First-principles data

crystal & case & theory & remark & result \\
\hline
α-V$_3$S(110)/cubic perovskite KMgH$_3$(110) junction & - & r²SCAN+rVV10 & this method failed a lab check: work of separation & work of separation 1.40 J/m² \\
Mg in place of Ga or In at the interface of In0.25Ga0.75As on GaAs(001) & 0.78×10¹⁴ per cm² & r²SCAN & - & segregation energy (from the interior of GaAs) -0.18 eV; segregation energy (from the interior of In0.25Ga0.75As) 0.07 eV \\
LaScO$_3$/PbHf$_{0.25}$Ti$_{0.75}$O$_3$ interface, pseudomorphic on LaScO$_3$(001) & - & a dielectric-dependent hybrid with spin–orbit coupling & this method failed a lab check: barrier for electrons & electron barrier from the first layer into the second -2.735 eV \\
film of CrB-type TaB(001) on orthorhombic Ag$_2$GeO$_3$(011) & - & r²SCAN+rVV10 with HSE06 band edges & this method failed a lab check: a barrier's change between two metals on one substrate & electron barrier -0.25 eV; hole barrier 1.49 eV \\
F-43m BeTe(110) on P-3m1 CaMg2N2(10-11) & - & r²SCAN+rVV10 with HSE06 band edges & - & valence offset (film less substrate) -0.67 eV; conduction offset (film less substrate) -1.60 eV \\
GaN/a-Y$_{0.6}$B$_{0.4}$O$_{0.91}$N$_{0.39}$ interface & - & r²SCAN & a learned potential made the glass & insulator density 4.136 g/cm³; insulator's optical permittivity 3.778 \\
orthorhombic AlGaN$_2$(010) [wurtzite (10-10)]/tetragonal LaCuOSe(101) junction & - & r²SCAN+rVV10 & - & work of separation 1.02 J/m²; shortest distance across 1.86 Å; interface dipole 1.73 eV \\
GaN/a-Er$_{0.6}$Ga$_{0.4}$O$_{1.5}$ interface & - & r²SCAN with hybrid band edges & a learned potential made the glass; this method failed a lab check: barrier for electrons; 4f levels left out & electron barrier 1.067 eV \\
Amm2 BaTiO3(100) on F-43m HoNiSb(100) & - & r²SCAN+rVV10 & - & work of separation 1.69 J/m²; shortest distance across 1.80 Å; interface dipole 0.26 eV \\
F-43m InP(110) on Pnma SnSe(100) & - & r²SCAN+rVV10 with HSE06 band edges & - & valence offset (film less substrate) -0.22 eV; conduction offset (film less substrate) 0.18 eV \\
crystalline Mo3Hf on amorphous HfO2 & - & r²SCAN & a learned potential made the glass; this method failed its lab check & effective work function 3.835 eV \\
tetragonal AgInSe$_2$(110)/cubic ZnTe(110) junction & - & r²SCAN+rVV10 & - & work of separation 0.89 J/m²; shortest distance across 2.42 Å; interface dipole 0.20 eV \\
film of La(111) on Al-terminated Ti$_3$AlC$_2$(0001) & - & r²SCAN+rVV10 & - & work of separation 2.42 J/m²; work of adhesion (at most twice the metal's surface energy) 1.70 J/m²; contact angle 0 degrees; spacing 2.50 Å \\
P6/mmm ThNi2(10-11) on P42/mnm MgF2(100) & - & r²SCAN+rVV10 & - & shortest distance across 2.50 Å; interface dipole -0.54 eV \\
fcc Cu(100)/cubic Y$_2$O$_3$(110) junction & - & r²SCAN+rVV10 & this method failed a lab check: work of separation & work of separation 1.21 J/m² \\
Cc Ga2S3(010) on R-3m CuInO2(11-20) & - & r²SCAN+rVV10 with HSE06 band edges & - & valence offset (film less substrate) 0.09 eV; conduction offset (film less substrate) 1.38 eV \\